First-principles data

| Formula | Case | Method | Remark | Result |
|---|---|---|---|---|
| O vacancy in the vicinity of the a-InGaZnO$_{4}$/a-SiO$_{2}$ interface | 1.5 Å deep in the a-SiO$_{2}$ layer measured from interface 2, bonded to 2 Si | hybrid DFT (HSE06) | one site in one model; one charge is only metastable; includes a wider rearrangement of the stack; the carrier is trapped on other atoms nearby; a lower state of another sort isn't counted; not converged with the cell's size; this method missed its lab check | +2/0 trap level above the valence band edge of amorphous InGaZnO$_{4}$ 3.88 eV; depth of the (+2/0) defect level below the conduction band edge of amorphous InGaZnO$_{4}$ -1.26 eV; +2/0 trap level above the valence band edge of amorphous SiO$_{2}$ 4.94 eV; depth of the (+2/0) defect level below the conduction band edge of amorphous SiO$_{2}$ 2.53 eV; +1/0 trap level above the valence band edge of amorphous InGaZnO$_{4}$ 2.90 eV; depth of the (+1/0) defect level below the conduction band edge of amorphous InGaZnO$_{4}$ -0.27 eV |
| defect complex of an oxygen vacancy and an added sulfur atom near the a-Al$_{2}$O$_{3}$/a-InGaZnO$_{4}$ heterointerface | 0.2 Å from interface 1 on the amorphous InGaZnO$_{4}$ side | HISS | one site in one model; a metastable level in HSE06; the same calculation in HSE06 missed its lab check | +3/+2 trap level above the valence band edge of amorphous InGaZnO$_{4}$ 1.75 eV; +1/0 trap level above the valence band edge of amorphous InGaZnO$_{4}$ 2.02 eV |